{"formula": "amorphous indium gallium oxide with an atomic In:Ga ratio of 1:1", "case": "O atom (bonded to 2 In and 2 Ga at 1.83 to 2.17 Å), defect-free, quenched sample 2", "xc": "DFT-r2SCAN", "remark": "such values missed their lab check; a learned potential made the glass", "quadrupole coupling C_Q of ¹⁷O [MHz]": 2.30, "field-gradient asymmetry η": 0.89}
{"formula": "amorphous mixed oxide of indium, gallium and zinc in the atomic proportions 3:2:1", "case": "O atom (bonded to 1 In, 2 Ga and 1 Zn; 2.84 Å from the defect) at an O vacancy holding two H (charge +2; as one H on metal and a hydroxyl; the missing O was bonded to 2 In, 1 Ga and 1 Zn; nearest metals Ga at 1.9 Å, Zn at 2.4 Å, In at 2.7 Å, In at 3.0 Å and In at 3.7 Å)", "xc": "HSE06 on r²SCAN geometries", "remark": "such values missed their lab check; a learned potential made the glass", "quadrupole coupling C_Q of ¹⁷O [MHz]": 1.21}